First-principles data

Q: What does PBEsol give for MnFe2Ni5 (space group #65)?
A: The total magnetic moment per atom is 1.39 μB per atom.

Task: estimate the r2SCAN result for Fe12Ga2SiGe (space group #139) (spins ferromagnetic).
Answer: total magnetic moment per atom 1.74 μB per atom

Task: estimate the HSE06 result for SRO (space group #74).
Answer: total magnetic moment per atom 0.40 μB per atom
Measurements on SrRuO3 (orthorhombic perovskite, Pnma) find a saturation moment per atom of 0.28 μB.

Task: estimate the HSE06 result for Rb3RhO4 (space group #139) (-2% uniaxial strain along [100]).
Answer: total magnetic moment per atom 0.25 μB per atom